(10-10)-oriented rhombohedral intermetallic Ta3V3Rh2 surface [R32, No. 155], 8.0 Å thick / optB88-vdW (remark: doubtful: it includes the strain energy of another functional's geometry) / surface energy: 3.00 J/m2
rhombohedral In2GaAlO6 (indium gallium aluminum oxide) [R-3, No. 148] / DFT-PBEsol / hole mass (harmonic mean over directions): 1.410 m_e / shear modulus (Hill average): 86.76 GPa / Young's modulus (Hill average): 220.1 GPa / elastic constant C11: 349.6 GPa / elastic constant C12: 155.9 GPa / elastic constant C13: 69.92 GPa
Y2BiO2 [I4/mmm] / WC / density of states within about 0.4 eV of the Fermi level: 0.125 states/eV per atom
rhombohedral intermetallic Sr2IrCo [R3m, No. 160] / vdW-DF2 / density of states within about 0.4 eV of the Fermi level: 0.877 states/eV per atom / spin polarisation near the Fermi level: -37.47 % / largest spin moment on one atom: 1.195 μB
(0 0 1)-oriented orthorhombic SrTeO4 surface [Pbcn, No. 60], 7.6 Å thick / DFT-HSE06 / mean distance to the nearest neighbour: 1.962 Å / distance between the film's outermost nuclei: 6.891 Å / shortest distance between two atoms: 1.808 Å
tetragonal PtRh2S4 (platinum rhodium sulfide) [I4_1/amd, No. 141] / SCAN / density of states within about 0.4 eV of the Fermi level: 0.506 states/eV per atom
(10-10)-oriented hexagonal intermetallic PtAg5 surface [P-62m, No. 189], 4.3 Å thick / PET-OMAD-S (machine-learned potential) / surface energy: 1.22 J/m2
rhombohedral AgBiTe2 (silver bismuth telluride) [R-3m, No. 166], substitutional Sb on the Te site, substituted fraction x = 1/14 / DFT-HSE06 (remark: doubtful: it includes the strain energy of another functional's geometry) / substitution energy: 0.97 eV